DFT results

crystal  space group  case  method  remark  result
ZrNbAl4  F-43m  -  DFT-PBEsol  without LO-TO splitting  highest zone-center phonon frequency 524 cm⁻¹
Ba2LaTaO6 (barium lanthanum tantalum oxide)  C2/m  -  DD-r²SCANH  -  theoretical smallest direct gap 6.131 eV
SrMnGe  P4/nmm  -  optB88-vdW  -  net magnetic moment 0.7 μB per atom
CuGaGe (copper gallium germanide)  F-43m  -  DFT-PBEsol  -  volume 16 Å³ per atom
Ag2CuSnS4 (silver copper tin sulfide)  I-4  -  HSE12s  -  volume 22 Å³ per atom
MgYNO  Pmc21  -  MACE-MPA-0 (machine-learned potential)  -  bulk modulus 117 GPa
ZrNiAs  P63/mmc  -  DFT-PBEsol  -  volume 16 Å³ per atom
AlGe2Sb  I-42d  -  DFT-r2SCAN  -  mean electron effective mass 0.15 electron masses
Sc3ZrO (scandium zirconium oxide)  Pm-3m  -  PET-OMAD-S (machine-learned potential)  -  volume 18 Å³ per atom
LuSbSe  I4/mmm  -  DFT-r2SCAN  without LO-TO splitting  highest zone-center phonon frequency 172 cm⁻¹
intermetallic Ca2Cu2Sn  Cmmm  constrained to the Y2Cu2Sn lattice  WC  -  theoretical band gap 0.0 eV
ScHfSb (scandium hafnium antimonide)  P4/nmm  -  DFT-HSE06  -  formation energy -0.8 eV per atom
fluorite-type LuH2  -  -  HISS+SOC  -  density of states within about 0.4 eV of the Fermi level 0.155 states/eV per atom
Rb2PdF2IBr  Pm  -  DFT-r2SCAN  -  mean distance from Br to its nearest neighbour 2.384 Å; mean distance from I to its nearest neighbour 2.557 Å
AgAl3As2Te2  P-4m2  +1.6% biaxial strain in the (100) plane  DFT-r2SCAN  -  lattice constant c 12.61 Å; density 4.535 g/cm³; mean distance to the nearest neighbour 2.569 Å; shortest distance from Ag to its first shell of neighbours 2.802 Å; longest distance from Ag to its first shell of neighbours 2.812 Å; strain normal to the (100) plane -0.999 %
Sr2Hf3O8 (strontium hafnium oxide)  C2/m  external pressure of 4.5 GPa  DFT-HSE06  -  theoretical smallest direct gap 6.204 eV
Cs2K2Mg4SbP3  I4mm  -  DFT-r2SCAN  -  formation energy -0.8 eV per atom
intermetallic Ag2Au  I4/mmm  (001)-plane biaxial strain: +2%  EAM (force field)  without LO-TO splitting  highest zone-center phonon frequency 151 cm⁻¹
intermetallic SrAuZn2Sn  I4mm  -  vdW-DF-C09  -  density of states within about 0.2 eV of the Fermi level 0.379 states/eV per atom
Zn2Ga3AlO8 (zinc gallium aluminum oxide)  R-3m  (0001)-plane biaxial strain: +3%  DFT (LDA)  -  theoretical band gap 2.5 eV
ZrNiSi4 (zirconium nickel silicide)  R-3m  -  DFT-PBEsol  doubtful: the average over energy may be far from the value at the Fermi level itself, and can even change the other way  density of states within about 0.2 eV of the Fermi level 0.283 states/eV per atom
CdCN2  R-3m  +1% biaxial strain in the (0001) plane  DFT-PBEsol  -  energy relative to the unstrained cell 1.049 meV/atom; mean in-plane stress, positive in tension 1.275 GPa
AgAlS2 (silver aluminum sulfide)  R3m  -  DFT (LDA)  doubtful: it includes the strain energy of another functional's geometry  energy relative to the R-3m structure 29.93 meV/atom
Cd4HgSe5 (cadmium mercury selenide)  I-4  -  Stillinger-Weber (force field)  -  bulk modulus 53 GPa